DFT results

DFT-r2SCAN predicts that YAg₂Ga₂ (P4/nmm, tetragonal) has a (ρλ)_max (worst transport axis) of 16.2 ×10⁻¹⁶ Ω m².

r²SCAN+SOC gives Ag₂Mn₂AlS₆ (C2/m, monoclinic) a MCA constant of 0.24 MJ/m³, an E_MAE of 0.15 meV per magnetic atom, an anisotropy field Ba of 1.5 T, a hardness parameter κ of 1.37, an upper bound on (BH)_max of 32 kJ/m³ and a spin-only saturation magnetization μ₀M_s of 0.40 T.